DFT results

r²SCAN+rVV10 gives MoO2Cl2 adsorbed on amorphous HfO2 with 6.7 F per nm² (coverage 0.84 per nm², intact) (remark: one small patch, and a learned potential made the glass; the surface is metastable, as it has a lower form; at best metastable, as a reacted form is lower in r2SCAN+rVV10) a net charge of the adsorbed species by Bader partitioning of -0.01 e and a shift in the local vacuum level above the surface upon adsorption of -0.54 eV.
RPBE-D3//r²SCAN+rVV10 gives hydroxylated bixbyite Y2O3(111) (3.1 bridging OH per nm²) with adsorbed RuO4 (coverage 0.52 per nm², intact) (remark: not checked against measurements; the gap nearly closes, so it's sensitive to the cell and method) a binding energy to the surface (negative if bound) of -0.99 eV.
PBEsol on HSE06 geometries gives Fe in an interstitial position in 4H-SiC (4H polytype, charge -1, spin 1/2, about C1 symmetry, nucleus: Si with 4 C at 1.88 to 2.03 Å and 1 Fe at 2.19 Å, 2.19 Å from the atom with the most spin) a local spin population from Voronoi analysis of 0.015 electrons.
transition-state theory on RPBE with PBEsol's prefactor predicts that a single W adatom on a single pseudomorphic layer of Ag on Pt(111) (remark: not checked against measurements; the added element's arrangement is assumed; only a scale, as the barrier is under 3 kT) has a site-to-site jump frequency per path along the easiest direction at 25 °C of 3.2e+11 s⁻¹, a site-to-site jump frequency per path along the easiest direction at 100 °C of 4.1e+11 s⁻¹, a site-to-site jump frequency per path along the easiest direction at 250 °C of 5.7e+11 s⁻¹ and a site-to-site jump frequency per path along the easiest direction at 400 °C of 6.7e+11 s⁻¹.
LDA predicts that rutile TiO2–SiO2 with (100) superlattice ordering (3 and 3 cation planes in turn, stress-free, space group P2/m, the ideal rutile cell's axes, single domain at 0 K and fixed strain) (remark: the same calculation in r2SCAN+rVV10 missed its lab check; undoped rutile TiO2 comes out much too soft) has a relative permittivity perpendicular to the layers, evaluated between ±1 MV/cm of 22.1, an out-of-plane ΔP at E = 1 MV/cm of 1.87 μC cm⁻² and a Wst (1 MV/cm, E ⊥ layers) of 0.94 J/cm³.
ωB97M-V/SMD//B3LYP-D4 predicts that HF + SiF3(NHSiH3) → SiF4 + SiH3(NH2) (in water) (undissociated molecules at 1 mol/L in pure water, no explicit solvent) (remark: checked against only a few measurements; the continuum hydrates HF too weakly) has a Gibbs free energy of reaction at 25 °C of -42.2 kJ mol⁻¹ and a reaction energy (electronic, no ZPE or thermal corrections) of -36.1 kJ mol⁻¹.
transition-state theory on rev-vdW-DF2//r²SCAN+rVV10 predicts that the reaction O-H* + HfCp(NMe2)3 → O-Hf(C5H5)(NMe2)2* + HNMe2 (HfCp(NMe2)3 = (cyclopentadienyl)tris(dimethylamido)hafnium) at a full inhibitor layer of bis(dimethylamino)dimethylsilane (bound by SiMe2(NMe2)2 + H* → SiC4H12N* + C2H7N; 2.1 per nm²) on a-SiO2 with a surface OH coverage of 4.1 per nm² (1.45 nm² cell, gas at 10 Pa) (remark: not checked against measurements; an unconfirmed saddle; includes a rearrangement of the surface; one patch of a glass that a learned potential made; the slab has a lower form; with estimated vibrations) has a log10(r_net / s⁻¹) per site at 150 °C, competing reactions neglected of -7.9, a log10(r_net / s⁻¹) per site at 250 °C, competing reactions neglected of -7.4 and a log10(r_net / s⁻¹) per site at 350 °C, competing reactions neglected of -7.1.
a mean-field microkinetic model on r²SCAN+rVV10//rev-vdW-DF2 (worse than guessing on published processes) predicts that thermal ALD of CoAl on Al/Co-terminated CoAl(110) using Co(CO)3(NO), Al(CH3)3 and H2 in sequence (doses: 10 Pa for 2 s then 100 Pa for 10 s then 100 Pa for 10 s, with 5 s purges) (remark: this model missed its lab check; growth from the precursor alone may be false; the model has no sink for the precursor's carbon, so any that stays limits growth; saturation is unsure, as dense layers rebuild the surface; the slab's lower magnetic state isn't used; self-limited growth, off the film's composition) has a net Al atom uptake per ALD cycle at 400 °C of 12 atoms/nm² and a net Co atom uptake per ALD cycle at 400 °C of 8.1 atoms/nm².
rev-vdW-DF2 gives the reaction Ti(N(CH3)2)4(g) + 4 SiHCl3(g) → TiSi2(s) + 2 SiCl4(g) + 4 CH3NCH2(g) + 2 H2(g) + 4 HCl(g) (remark: this method missed its lab check, putting depositions too far uphill) a ΔE_elec of reaction of 7.90 eV, a Gibbs reaction energy at 200 °C, all gases at 1 bar each of 2.78 eV, a Gibbs reaction energy at 300 °C, all gases at 1 bar each of 1.86 eV and a Gibbs reaction energy at 400 °C, all gases at 1 bar each of 0.95 eV.
RPBE on r²SCAN geometries gives Na on W's site in amorphous W2C (mean over sites) (remark: not checked against measurements; a learned potential made the glass) an energy of substitution with Na and W chemical potentials taken from the bulk elements of 1.78 eV.
ωB97M-V//ωB97X-D3(BJ) predicts that gas-phase elimination of an atomic fluorine anion from SiF2(SH)⁻ to leave SiF(SH) (remark: not checked against measurements) has a ΔE_diss(0 K) of 3.57 eV.
HSE06 on r²SCAN geometries gives an O atom (bonded to 1 In, 1 Ga and 1 Zn; 2.95 Å from the defect) at interstitial H (charge -1; as a hydroxyl; nearest metals Zn at 2.2 Å, In at 2.5 Å, In at 2.6 Å, Ga at 2.7 Å and Zn at 2.7 Å) in non-crystalline In–Ga–Zn oxide with [In]:[Ga]:[Zn] = 2:2:1 (remark: such values missed their lab check; a learned potential made the glass; metals trap two of the electrons, and in HSE06 such forms are almost never as stable as charge +1; includes a lasting rearrangement of the glass) a NQCC C_Q for ¹⁷O of 4.60 MHz.
LAK on r²SCAN geometries predicts that a Ga atom (bonded to 4 O; 3.58 Å from the defect) at an O vacancy holding two H (charge +2; as one H on metal and a hydroxyl; the missing O was bonded to 1 Ga and 3 Zn; nearest metals Ga at 1.8 Å, Zn at 2.1 Å, Zn at 2.3 Å, Zn at 2.8 Å and Zn at 3.3 Å) in amorphous In-Ga-Zn oxide (In:Ga:Zn = 1:3:6) (remark: such values missed their lab check; a learned potential made the glass; the structure isn't a minimum in HSE06) has a ⁷¹Ga QCC (C_Q) of -14.9 MHz.
r²SCAN+rVV10 predicts that wurtzite-type AlN with zinc substituted on 16.7% and zirconium on 16.7% of the cation sites ((0001) film at -3% biaxial strain, one quasi-random Al32Zn8Zr8N48 cell) has a mean BEC of Al perpendicular to c of 2.64 e, a mean transverse (Born) effective charge Z*T of Al for displacement and polarization along c of 2.74 e, a mean BEC of Zn perpendicular to c of 1.75 e, a mean transverse (Born) effective charge Z*T of Zn for displacement and polarization along c of 1.94 e, a mean BEC of Zr perpendicular to c of 4.02 e and a mean transverse (Born) effective charge Z*T of Zr for displacement and polarization along c of 4.21 e.
scalar-relativistic PBE0 predicts that a pair of neutral Cl and Hf atoms in vacuum (lowest electronic state found, head-on collision, by centre-of-mass energy) (remark: not checked against measurements) has a distance of closest approach at 300 eV of 0.819 Å, a distance of closest approach at 1000 eV of 0.583 Å and a distance of closest approach at 3000 eV of 0.4137 Å.
ωB97M-V//ωB97X-D3(BJ) predicts that gaseous TeHI (name: hydridoiodotellurium) has a Te 5p character of the orbital vacated on vertical ionization of 75 %, an I 5p character of the orbital vacated on vertical ionization of 25 % and a r_rms (ionized orbital, vertical ionization) of 1.9 Å.
a collision-limit estimate on PBE0-D3(BJ) gives the gas-phase reaction TaCl4(OiPr) → TaCl3(OiPr) + Cl (remark: not checked against measurements) a log₁₀ of the upper-bound high-pressure-limit rate coefficient in s⁻¹ at 200 °C of -24.2, a log₁₀ of the upper-bound high-pressure-limit rate coefficient in s⁻¹ at 300 °C of -16.9 and a log₁₀ of the upper-bound high-pressure-limit rate coefficient in s⁻¹ at 400 °C of -11.8.
CCSD(T)//ωB97X-D3(BJ) gives the gas-phase dissociative electron attachment e⁻ + ZrMeCl3 → ZrMeCl2⁻ + Cl (remark: not checked against measurements; a ground state's spin is unsure) a thermochemical threshold at 0 K of 3.93 eV.
ωB97M-V//PBE0-D3(BJ) gives the gas-phase reaction P(NMe2)3 → PH(NMe2)2 + MeN=CH2 (remark: not checked against measurements) a ΔrH(298 K) of 116.4 kJ mol⁻¹, a ΔGr at 298 K and 1 bar of 62 kJ mol⁻¹, a ΔGr at 500 K and 1 bar of 25 kJ mol⁻¹ and a ΔGr at 700 K and 1 bar of -12 kJ mol⁻¹.
harmonic transition-state theory on RPBE//rev-vdW-DF2 gives the reaction NiO(EtCp)* → NiO* + (EtCp)* on Ni(111) (remark: the saddle has no imaginary mode on a rigid slab; close to its periodic image, so may depend on the cell's size; DFT didn't follow the whole path) a log10 of the forward rate coefficient in s⁻¹ at 200 °C of -0.9, a log10 of the forward rate coefficient in s⁻¹ at 300 °C of 1.4, a log10 of the forward rate coefficient in s⁻¹ at 400 °C of 3.0 and a lg(k_rev/s⁻¹) at 300 °C, site-normalised, unit coverages of 8.1.
PBE0-D3(BJ)/SMD//B3LYP-D4 with no outer waters predicts that the aqueous conversion of [As(C6H4O2)(OH)] (trigonal pyramidal, singlet, ligand bound by 2 phenolic O) to [As(C6H5O2)(OH)2] (trigonal pyramidal, singlet, ligand bound by 1 phenolic O, protonated at phenolic O) (balanced by liquid water; ligand, in any protonation state: catecholate) (remark: not checked against measurements) has a standard Gibbs free energy change at 25 °C of 20.7 kJ mol⁻¹.
HSE06 on r²SCAN geometries gives an O atom (bonded to 4 In; 3.83 Å from the defect) at an O vacancy (charge 0; the missing O was bonded to 3 In and 1 Zn; nearest metals Zn at 1.9 Å, In at 2.1 Å, In at 2.2 Å, In at 2.7 Å and Zn at 3.3 Å) in amorphous In-Zn oxide (In:Zn = 1:1) (remark: such values missed their lab check; a learned potential made the glass; the structure isn't a minimum in HSE06; it may ionize in a larger cell) a NQCC C_Q for ¹⁷O of -2.02 MHz.
DD-PBE0 on r²SCAN geometries predicts that ruthenium interstitial in hydrogenated silicon nitride glass (SiN:H), 20 at.% hydrogen (charge 0, mean over cells' lowest sites) (remark: not checked against measurements; the glass is a bond-switching model; the glass settled further in some cells) has a solution energy (atomic Ru reference) of -3.50 eV.
LAK with a full core hole on r²SCAN geometries predicts that an O atom (neighbours Ga at 1.93 Å (which has 4 O), Ga at 1.98 Å (5 O), Zn at 2.06 Å (4 O), In at 2.33 Å (6 O); 2.44 Å from the defect) at an O vacancy (charge 0; the missing O was bonded to 1 In, 1 Ga and 2 Zn; nearest metals Zn at 1.4 Å, Zn at 1.7 Å, In at 2.3 Å, Ga at 2.7 Å and Ga at 3.1 Å) in amorphous InGaZnO4 (cooled at 3 K/ps) (1 eV broadening, energy scale calibrated to ZnO's measured peak) (remark: such values missed their lab check; a learned potential made the glass; includes a lasting rearrangement of the glass) has an O K-edge XANES onset energy at σ = 0.25 Mb of 532.26 eV, an O K-edge XAS intensity-weighted average energy (IWAE, 528–548 eV) of 538.34 eV, a photon energy of the 1st of 3 absorption maxima at the oxygen K edge of 533.8 eV, an O K-edge photoabsorption peak location (no. 2 of 3) of 536.6 eV and a photon energy at the 3rd of 3 O K-edge absorption maxima of 538.6 eV.